[HSE] corundum (aluminium oxide), Ge_Al-Ga_Al, 0 charge state, S = 1/2, symmetry close to C3 (remark: this charge is never the stable one): integrated spin density summed over all Al sites = 0.02 electrons, integrated spin density summed over all Ga sites = 0.00 electrons, integrated spin density summed over all Ge sites = 0.39 electrons, integrated spin density summed over all O sites = 0.59 electrons